Simulation summary

With r²SCAN, we obtain for Ni5Rh2Zn intermetallic (Fmmm) a magnetic moment on the rhodium atom of 0.78 Bohr magnetons and a magnetic moment on the zinc atom of -0.04 Bohr magnetons.